DFT results

4H-silicon carbide, Ptᵢ center, 4H polytype, charge +1, spin 1/2, about C1 symmetry, nucleus: Pt with 3 C at 1.93 to 2.18 Å and 4 Si at 2.14 to 2.53 Å, part of the defect, 1.93 Å from the atom with the most spin by r2SCAN on HSE06 geometries → atomic spin population (Voronoi partitioning) 0.145 electrons
wurtzite gallium(III) nitride (space group P6₃mc), P_{N}–Fe_{Ga}, charge +1, spin 2, about C3v symmetry, nucleus: Fe with 3 N at 1.91 Å and 1 P at 2.22 Å, part of the defect and with the most spin by DD-PBE0 on HSE06 geometries (remark: may be spin-contaminated) → atomic spin population (Voronoi partitioning) 3.532 electrons
monoclinic hafnia, Ta_{Hf}–La_{Hf}, charge -1, spin 1/2, about C1 symmetry, nucleus: O with 1 Ta at 2.04 Å and 2 Hf at 2.08 to 2.13 Å, 2.04 Å from the atom with the most spin by r2SCAN on HSE06 geometries → atomic spin population (Voronoi partitioning) 0.034 electrons
diamond cubic silicon (space group Fd-3m), Coᵢ–Zn_{Si}, charge -1, spin 1, about C3v symmetry, nucleus: Si with 4 Si at 2.36 to 2.39 Å and 1 Co at 2.78 Å, 2.78 Å from the atom with the most spin, mean of 3 alike by DD-PBE0 on HSE06 geometries → atomic spin population (Voronoi partitioning) -0.001 electrons
HfZrO₄ (HZO) (space group Pc), W_{Hf}–Mg_{Hf}, polar orthorhombic phase, Hf and Zr in alternate (001) planes, charge -1, spin 1/2, about C1 symmetry, nucleus: Zr with 7 O at 2.02 to 2.26 Å, 3.44 Å from the atom with the most spin by HSE06 → atomic spin population (Voronoi partitioning) 0.004 electrons, local s-channel spin population (PAW-sphere projection) 0.002 electrons, d-projected spin magnetization within the atom's PAW sphere 0.002 electrons
rutile SnO2 (space group P42/mnm), Ir on Sn's site, charge +2, spin 1/2, about D2h symmetry, nucleus: Sn with 6 O at 2.04 to 2.24 Å, 3.77 Å from the atom with the most spin, mean of 4 alike by PBEsol on HSE06 geometries → atomic spin population (Voronoi partitioning) 0.003 electrons
monoclinic zirconium dioxide, Nb_{Zr}–Ge_{Zr}, charge -2, spin 1/2, about C1 symmetry, nucleus: Zr with 7 O at 2.05 to 2.28 Å, 3.42 Å from the atom with the most spin by HSE06 → atomic spin population (Voronoi partitioning) 0.008 electrons, local s-channel spin population (PAW-sphere projection) 0.003 electrons, d-projected spin magnetization within the atom's PAW sphere 0.006 electrons
zinc-blende gallium(III) arsenide, Cr_{Ga} center, charge -1, spin 2, about Cs symmetry, nucleus: Ga with 4 As at 2.44 to 2.47 Å, 3.99 Å from the atom with the most spin, mean of 4 alike by r2SCAN on HSE06 geometries → atomic spin population (Voronoi partitioning) 0.013 electrons
A-type lanthana, Oᵢ–Oᵢ, charge -1, spin 1/2, about C1 symmetry, nucleus: La with 7 O at 2.34 to 2.75 Å, 4.83 Å from the atom with the most spin by r2SCAN on HSE06 geometries (remark: this charge is never the stable one) → atomic spin population (Voronoi partitioning) 0.007 electrons
diamond-cubic germanium, Cd_{Ge} center, at the measured lattice, charge -1, spin 1/2, about Cs symmetry, nucleus: Ge with 4 Ge at 2.43 to 2.46 Å, 6.28 Å from the atom with the most spin by DD-PBE0 on HSE06 geometries (remark: probably depends on the cell's size; sensitive to the k-mesh) → atomic spin population (Voronoi partitioning) 0.013 electrons
rutile TiO2 (space group P42/mnm), Pd on Ti's site, charge +1, spin 1/2, about C1 symmetry, nucleus: Ti with 6 O at 1.82 to 2.19 Å, 2.19 Å from the atom with the most spin by HSE06 (remark: a lower, rearranged state exists) → atomic spin population (Voronoi partitioning) -0.016 electrons, local s-channel spin population (PAW-sphere projection) -0.001 electrons, Np↑ − Np↓ in the atom's PAW sphere -0.002 electrons, d-projected spin magnetization within the atom's PAW sphere -0.015 electrons
cubic yttria, Al_{Y} center, charge +1, spin 1/2, on the Y site with 6 O at a mean 2.28 Å, about C1 symmetry, nucleus: Y with 6 O at 2.21 to 2.35 Å, 2.32 Å from the atom with the most spin by PBEsol on HSE06 geometries → atomic spin population (Voronoi partitioning) -0.006 electrons
wurtzite aluminum nitride (space group P6₃mc), Mo_{Al} center, charge -1, spin 2, about C1 symmetry, nucleus: Mo with 4 N at 2.11 to 2.18 Å, part of the defect and with the most spin by r2SCAN on HSE06 geometries → atomic spin population (Voronoi partitioning) 2.810 electrons
zinc-blende SiGe (space group F-43m), interstitial vanadium (V, which isn't a vacancy), an ordered alloy, charge +2, spin 3/2, about Td symmetry, nucleus: V with 4 Si at 2.51 Å and 6 Ge at 2.81 to 2.82 Å, part of the defect and with the most spin by PBEsol on HSE06 geometries → atomic spin population (Voronoi partitioning) 1.886 electrons
α-quartz silicon dioxide, Kᵢ–Mg_{Si}, charge 0, spin 1/2, about C1 symmetry, nucleus: Si with 4 O at 1.60 to 1.63 Å, 1.63 Å from the atom with the most spin by PBEsol on HSE06 geometries (remark: HSE06, which gave the structure, may spread the hole too far) → atomic spin population (Voronoi partitioning) -0.002 electrons
rutile GeO2 (space group P42/mnm), As on Ge's site next to Si on Ge's site, charge 0, spin 1/2, about C2v symmetry, nucleus: Ge with 6 O at 1.87 to 1.92 Å, 2.93 Å from the atom with the most spin by DD-PBE0 on HSE06 geometries (remark: this charge is never the stable one) → atomic spin population (Voronoi partitioning) 0.007 electrons
alpha-Al2O3 (space group R-3c), Cl on O's site next to Zr on Al's site, charge +1, spin 1/2, about C1 symmetry, nucleus: Zr with 5 O at 2.01 to 2.27 Å and 1 Cl at 2.39 Å, part of the defect and with the most spin by DD-PBE0 on HSE06 geometries → atomic spin population (Voronoi partitioning) 0.690 electrons
C (space group Fd-3m), Sc on C's site, charge 0, spin 1/2, about Cs symmetry, nucleus: C with 4 C at 1.52 to 1.55 Å, 2.23 Å from the atom with the most spin, mean of 2 alike by r2SCAN on HSE06 geometries → atomic spin population (Voronoi partitioning) 0.030 electrons